DFT results

compound & system & functional & remark & mean energy of the lowest Ta d resonance in the majority spin channel of the conduction band relative to the VBM [eV] & lower band edge of the lowest majority-channel Ta d resonance in the conduction band with respect to the VBM [eV] & top of the lowest Ta d level for majority spin inside the conduction band, VBM-referenced [eV] & occupancy of the lowest majority-spin Ta d level in the conduction band [%] & Ta character of the lowest majority spin Ta d-derived conduction-band level [%] \\
\hline
β-Ga$_{2}$O$_{3}$ (C2/m) with substitutional Ta_Ga at a concentration of 3.2×10²¹ cm⁻³ (8.33% of Ga sites) & dopants: neutral and periodic, site neighbors: 6 O, lattice: undoped r2SCAN, site symmetry: m, SOC: off & LAK on r²SCAN geometries & not checked against measurements; dopant states pin the Fermi level, so the carrier count is an estimate & 3.75 & 3.44 & 3.93 & 100 & 76 \\